Simulation summary

[r2SCAN+rVV10] Ta(110) bearing 3.3 terrace Br per nm², etch step *TaBr + *Br → TaBr2(g) (the Ta is an adatom, and takes Br from the terrace), 1.23 nm² supercell (remark: not checked against measurements; the open-shell product is less sure; the saddle may be that of another motion): E_a,overall (largest rise from any state to a later one, incl. desorption) = 5.90 eV
[BEEF-vdW on rescaled rev-vdW-DF2 geometries] inward diffusion of O at the Si-terminated ZrSi2(021) surface, axes c < a < b, 1.6 O atoms/nm², from its most stable site on the surface to that up to 2.58 Å deep (remark: not checked against measurements; a lower route may have been missed): overall energy barrier without zero-point correction = 2.81 eV
[HSE06-D3(BJ)//r2SCAN+rVV10] amorphous GaF3, ligand transfer F* + TiCl4 → Cl* + TiFCl3, which hands Cl to a top Ga atom (originally bonded to 5 F), 1.39 nm² cell (remark: r2SCAN+rVV10 missed its lab check on barriers; a higher saddle may lie on the way; a ligand has nearly transferred in the adsorbed state; a lower path may exist; a more strongly bound state lies off this path; one site of one small amorphous model; the barrier may be largely the molecule's release from another site; the saddle may be that of another motion): E_a,overall (largest rise from any state to a later one, incl. desorption) = 0.67 eV
[RPBE//r2SCAN+rVV10] ZnF2 (110), ligand transfer F* + Hacac → acac* + HF, which hands acac to a top Zn atom (originally bonded to 5 F), 1.65 nm² supercell (remark: r2SCAN+rVV10 missed its lab check on barriers; a lower path may exist; the product has a lower form): E_a,overall (largest rise from any state to a later one, incl. desorption) = 1.12 eV
[BEEF-vdW on rescaled rev-vdW-DF2 geometries] O ingress at the Si-terminated (112) face of WSi2 (tetragonal), 4.8 at./nm² of adsorbed O (4 per simulation cell), weakest-bound atom migrating from the shallower (≤ 2.15 Å) to the deeper (2.15–4.3 Å) subsurface region, most stable site in each, others as surface spectators (remark: not checked against measurements; a lower route may have been missed): overall energy barrier without zero-point correction = 2.63 eV
[rev-vdW-DF2] inward diffusion of B at the Si-terminated hexagonal MoSi2(10-11) surface, 1.4 B/nm², most stable surface site → most stable subsurface site within the top 2.15 Å (remark: not checked against measurements): overall energy barrier without zero-point correction = 1.19 eV, shift in activation energy due to zero-point vibrations = -0.04 eV, frequency prefactor evaluated at 300 °C = 8.9e+12 s⁻¹
[rev-vdW-DF2] P out-diffusion at the Si/Ti-terminated Ti5Si3(0001) surface, initial state: most stable subsurface site down to 2.15 Å, final state: most stable surface site, 2.1 P atoms nm⁻² (remark: not checked against measurements): overall energy barrier without zero-point correction = 2.80 eV, shift in activation energy due to zero-point vibrations = -0.02 eV, frequency prefactor evaluated at 300 °C = 7.2e+12 s⁻¹
[RPBE//r2SCAN+rVV10] amorphous SiO2 with 4.1 OH per nm², reaction O-H* + O-Y(MeCp)2* → (O)2Y(MeCp)* + MeCpH (later ligand exchange; following O-H* + Y(MeCp)3 → O-Y(MeCp)2* + MeCpH; the grafted Y is bonded to one O and one OH of the surface), 1.45 nm² cell (remark: r2SCAN+rVV10 missed its lab check on barriers; one patch of a glass that a learned potential made; the path ends above the lowest product, and the step's own rise may be far lower): overall ΔE‡ including the desorption step (greatest rise from any state to any that follows it) = 0.83 eV
[rev-vdW-DF2//r2SCAN+rVV10] α-AlF3(01-12), six-coordinated site, ligand transfer F* + B(CH3)3 → CH3* + BF(CH3)2, which hands CH3 to a top Al atom (originally bonded to 6 F), 1.92 nm² supercell (remark: r2SCAN+rVV10 missed its lab check on barriers; a higher saddle may lie on the way; a more strongly bound state lies off this path; the saddle may be that of another motion): E_a,overall (largest rise from any state to a later one, incl. desorption) = 1.10 eV
[r2SCAN+rVV10] α-Al2O3(0001) hydroxylated to 5.1 terminal OH/nm² and 5.1 bridging OH/nm², reaction O-H* + InMe3 → O-InMe2* + CH4 (first ligand exchange), cell area 1.37 nm² (remark: this method missed its lab check on barriers; includes a rearrangement after desorption): overall ΔE‡ including the desorption step (greatest rise from any state to any that follows it) = 0.53 eV
[r2SCAN+rVV10 on rescaled rev-vdW-DF2 geometries] H ingress at the Al-terminated (100) face of NiAl, H coverage 10.6 nm⁻² (7 per cell), least strongly bound atom, lowest-energy adsorption site → lowest-energy subsurface site (depth ≤ 2.15 Å), others stay on the surface (remark: not checked against measurements): overall energy barrier without zero-point correction = 0.71 eV
[BEEF-vdW on rescaled rev-vdW-DF2 geometries] inward O transport at the ε-TaN(10-11) surface terminated by N, 4.8 at./nm² of adsorbed O (4 per simulation cell), weakest-bound atom migrating from the shallower (≤ 2.15 Å) to the deeper (2.15–4.3 Å) subsurface region, most stable site in each, others as surface spectators (remark: not checked against measurements; metastable, as a structure with another adatom moved lies lower; the saddle leads to a state with a displaced host atom): overall energy barrier without zero-point correction = 2.59 eV
[HSE06-D3(BJ)//r2SCAN+rVV10 with a CCSD(T) cluster correction] Si(111), with one H on each top Si atom, etch step (*Si)GeH2Cl + H(g) → *Si• + GeH3Cl(g) (H• breaking the last Ge-Si back bond, from the Ge side), 1.15 nm² cell (remark: this method missed its lab check on barriers; for an etchant aimed at that atom, though a free one may go elsewhere; no saddle was found; semilocal DFT tends to lower or remove radicals' barriers): effective activation energy E_a,eff (largest rise from any state to any subsequent state, desorption included) = 0.28 eV
[HSE06-D3(BJ)//r2SCAN+rVV10] LaF3 (0001), ligand transfer F* + SiFCl3 → Cl* + SiF2Cl2, which hands Cl to a top La atom (originally bonded to 9 F), 1.33 nm² supercell (remark: r2SCAN+rVV10 missed its lab check on barriers; a lower path may exist; a more strongly bound state lies off this path; other bonds change too): E_a,overall (largest rise from any state to a later one, incl. desorption) = 0.50 eV
[HSE06-D3(BJ)//r2SCAN+rVV10] H-covered GaP(001)-2×2, reaction Ga(C2H5)3(g) + H* → Ga(C2H5)2* + C2H6(g) (exchange with a surface group; the molecule's C atom bonds to the surface group's H atom, and the rest of the molecule stays on the surface) at a surface P atom, one H on each dimer, 1.18 nm² cell (remark: not checked against measurements; includes a rearrangement after desorption): E_a,overall incl. desorption (largest energy increase from any state to a later one) = 0.87 eV
[ωB97M-V//r2SCAN+rVV10] a-AlOF, ligand transfer F* + SiCl(CH3)3 → Cl* + SiF(CH3)3, which hands Cl to a top Al atom (originally bonded to 4 F and 2 O), 1.39 nm² supercell (remark: r2SCAN+rVV10 missed its lab check on barriers; a more strongly bound state lies off this path; one site of one small amorphous model; the starting site has a lower form): E_a,overall (largest rise from any state to a later one, incl. desorption) = 1.29 eV
[HSE06-D3(BJ)//r2SCAN+rVV10] hydroxylated β-Ga2O3(010) surface (5.8 terminal OH nm⁻², 5.8 bridging OH nm⁻²), reaction O-Ga(NMe2)2* + H2O → O-Ga(NMe2)(OH)* + HNMe2 (co-reactant's ligand exchange; following O-H* + Ga(NMe2)3 → O-Ga(NMe2)2* + HNMe2; the grafted Ga is bonded to one O and one OH of the surface), 1.37 nm² supercell (remark: r2SCAN+rVV10 missed its lab check on barriers; a higher saddle may lie on the way; other bonds change too; the path ends above the lowest product, and the step's own rise may be far lower; the saddle covers only a later part of the step): E_a,overall incl. desorption (largest energy increase from any state to a later one) = 0.81 eV
[RPBE//r2SCAN+rVV10] LiF (100), ligand transfer F* + PCl3 → Cl* + PFCl2, which hands Cl to a top Li atom (originally bonded to 5 F), 1.18 nm² supercell (remark: r2SCAN+rVV10 missed its lab check on barriers; the product has a lower form; the saddle covers only part of the step): E_a,overall (largest rise from any state to a later one, incl. desorption) = 1.71 eV
[RPBE//r2SCAN+rVV10] hydroxylated monoclinic HfO2(001) with 7.6×10¹⁴ cm⁻² bridging OH groups, reaction O-H* + Ta(NMe2)5 → O-Ta(NMe2)4* + HNMe2 (first ligand exchange), 1.06 nm² supercell (remark: r2SCAN+rVV10 missed its lab check on barriers; the path ends above the lowest product, and the step's own rise may be far lower): E_a,overall incl. desorption (largest energy increase from any state to a later one) = 2.87 eV
[BEEF-vdW on rescaled rev-vdW-DF2 geometries] N out-diffusion at Si-terminated NiSi2(111), N_sub → N_ads between lowest-energy sites, starting depth ≤ 2.58 Å, weakest-bound of 3 adatoms per cell (5.9 nm⁻²), the rest coadsorbed (remark: not checked against measurements; the layer reconstructs the surface, and other reconstructions may be lower; a whole plane shifted sideways, so it may depend on the slab's size; the saddle leads to a state with a displaced host atom): overall energy barrier without zero-point correction = 1.21 eV
[HSE06-D3(BJ)//r2SCAN+rVV10] hydroxylated hexagonal La2O3(0001), with 10.0 OH per nm², reaction O-H* + O-ZrCl3* → (O)2ZrCl2* + HCl (later ligand exchange; following O-H* + ZrCl4 → O-ZrCl3* + HCl; the grafted Zr is bonded to one O and two OH of the surface), 1.20 nm² cell (remark: r2SCAN+rVV10 missed its lab check on barriers; a lower path may exist; may be largely strain; other bonds change too; the path ends above the lowest product, and the step's own rise may be far lower): E_a,overall incl. desorption (largest energy increase from any state to a later one) = 2.40 eV
[BEEF-vdW on rescaled rev-vdW-DF2 geometries] inward hopping of O at the Rh (111) facet, 14.2 at./nm² of adsorbed O (8 per simulation cell), weakest-bound atom migrating from the shallower (≤ 2.15 Å) to the deeper (2.15–4.3 Å) subsurface region, most stable site in each, others as surface spectators (remark: not checked against measurements): overall energy barrier without zero-point correction = 1.56 eV
[r2SCAN+rVV10] Pt(111) precovered with O at 0.25 ML (fcc hollow, 2×2 cell), etch step *Pt + *OH + HCl(g) → *Pt-Cl + H2O(g) (HCl turning OH into H2O; once the site has reacted with 1 HCl), 1.07 nm² supercell (remark: not checked against measurements; its electronic state is in doubt; no saddle was found; the barrier from the intact adsorbed state is unknown): E_a,overall (largest rise from any state to a later one, incl. desorption) = 0.89 eV
[rev-vdW-DF2//r2SCAN+rVV10] HfF4(100) with one added HfF4 unit, ligand transfer F* + HCl → Cl* + HF, which hands Cl to the added Hf atom (originally bonded to 6 F), 1.52 nm² supercell (remark: r2SCAN+rVV10 missed its lab check on barriers; a more strongly bound state lies off this path): E_a,overall (largest rise from any state to a later one, incl. desorption) = 0.77 eV
[rev-vdW-DF2//r2SCAN+rVV10] β-Si3N4(0001) surface with 6.0 NH2/nm² and 6.0 NH/nm², reaction N-H* + HfCl4 → N-HfCl3* + HCl (first ligand exchange), 1.50 nm² supercell (remark: r2SCAN+rVV10 missed its lab check on barriers; a higher saddle may lie on the way; a lower path may exist; the path ends above the lowest product, and the step's own rise may be far lower): E_a,overall incl. desorption (largest energy increase from any state to a later one) = 1.09 eV
[BEEF-vdW on rescaled rev-vdW-DF2 geometries] inward diffusion of F at the Mo(100) surface, 1.3 F atoms/nm², from its most stable site up to 2.15 Å deep to that 2.15 to 4.3 Å deep (remark: not checked against measurements): overall energy barrier without zero-point correction = 0.73 eV
[rev-vdW-DF2//r2SCAN+rVV10] non-crystalline InGaZnO4 with 6.9 surface OH per nm², reaction O-H* + O-Zr(NEtMe)3* → (O)2Zr(NEtMe)2* + HNEtMe (later ligand exchange; following O-H* + Zr(NEtMe)4 → O-Zr(NEtMe)3* + HNEtMe; the grafted Zr is bonded to one O and one OH of the surface), 1.16 nm² supercell (remark: r2SCAN+rVV10 missed its lab check on barriers; a higher saddle may lie on the way; may be largely strain; one patch of a glass that a learned potential made; other bonds change too; the forward barrier counts from a state in which a bond has already changed; the saddle covers only a later part of the step; the saddle may be that of another motion): E_a,overall incl. desorption (largest energy increase from any state to a later one) = 0.88 eV
[rev-vdW-DF2//r2SCAN+rVV10] H-covered Ge(110), reaction CH3(g) + H* → CH4(g) (abstraction by a radical) at a surface Ge atom, 1.36 nm² cell (remark: r2SCAN+rVV10 missed its lab check on barriers; no saddle was found): E_a,overall incl. desorption (largest energy increase from any state to a later one) = 0.09 eV
[RPBE//r2SCAN+rVV10] hydroxylated (0001) surface of wurtzite-type ZnO, bearing 5.6 bridging OH groups per square nanometre, reaction O-H* + SnBr4 → O-SnBr3* + HBr (first ligand exchange), 1.08 nm² supercell (remark: r2SCAN+rVV10 missed its lab check on barriers; a higher saddle may lie on the way; the path ends above the lowest product, and the step's own rise may be far lower; the polar slab has an unscreened field; the saddle covers only a later part of the step; the saddle may be that of another motion): E_a,overall incl. desorption (largest energy increase from any state to a later one) = 2.17 eV
[rev-vdW-DF2] inward diffusion of O at the Ni-terminated δ-Ni2Si(100) surface, cell convention b < a < c, the least tightly bound atom in a 9.6 O/nm² overlayer (5 per cell), the others kept adsorbed, most stable site on the surface → most stable site with depth d ≤ 2.15 Å (remark: not checked against measurements; metastable, as a structure with another adatom moved lies lower; magnetic, but relaxed without spin; the highest saddle may be that of a move along the surface; the saddle leads to a state with another adatom moved): overall energy barrier without zero-point correction = 0.62 eV, shift in activation energy due to zero-point vibrations = -0.03 eV
[rev-vdW-DF2] inward diffusion of N at the Ti(0001) surface, 1.9 N atoms/nm², from its most stable site on the surface to that up to 2.15 Å deep (remark: this method missed its lab check; magnetic, but relaxed without spin): overall energy barrier without zero-point correction = 0.61 eV, shift in activation energy due to zero-point vibrations = -0.02 eV, frequency prefactor evaluated at 300 °C = 7.1e+12 s⁻¹
[r2SCAN+rVV10] GaN(0001), with three Cl for every four top Ga atoms, ligand transfer Cl* + H(Me2amd) → Me2amd* + HCl (Me2amd = N,N'-dimethylacetamidinate), which hands Me2amd to a top Ga atom (originally bonded to 3 N and 2 Cl), 1.05 nm² cell (remark: this method missed its lab check on barriers; a higher saddle may lie on the way; a lower path may exist; includes a rearrangement after desorption; the polar slab has an unscreened field; the saddle may be that of another motion): E_a,overall (largest rise from any state to a later one, incl. desorption) = 1.53 eV